Simulation summary

| Formula | Space group | Case | Functional | Result |
|---|---|---|---|---|
| chalcopyrite silver indium sulfide | I-42d | - | r2SCAN with spin-orbit coupling | spin splitting at the bottom of the conduction band with the r2SCAN meta-GGA 0.000 meV; r²SCAN linear spin-splitting constant α_CBM 0.06 eV Å; r2SCAN Rashba fraction of the CBM spin texture 0.00 %; proportion of conduction band edge spin polarization along one axis, r2SCAN meta-GGA 50 %; overall single-axis fraction of the CBM spin texture (r2SCAN) 50 %; ΔE_valley (VBM, r2SCAN) 0.000 meV |
| YPd2In2 | P21/m | - | r²SCAN | magnetization M 0.00 μB per atom |
| La2PdCu5 | P2_1/m | - | r²SCAN | atomic volume 17.9 Å^3/atom |
| BaTeS3 | Pnma | (010)-oriented surface | r2SCAN+rVV10 | surface energy γ 0.40 J m⁻² |
| C54-titanium disilicide | - | Ni at infinite dilution | r²SCAN | Si-site substitutional solution enthalpy of Ni 1.19 eV; enthalpy of solution of Ni substituting for Si at the solubility limit 2.30 eV; ΔV per Ni-for-Si substitution 0.6 Å³; Ni_Si–vacancy binding energy 0.47 eV |
| Sr4SnO6 | Cmce | - | r²SCAN | magnetization M 0.00 μB per atom |
| Zr2Si | I4/mcm | (111) surface | r²SCAN | surface energy γ 2.20 J m⁻² |
| K2Ag2GeS4 | Fddd | - | r2SCAN+rVV10 | density 3.78 g/cc; signed distance to the hull of all other phases (positive above) -12 meV atom⁻¹; cohesive energy E_c 3.52 eV/atom |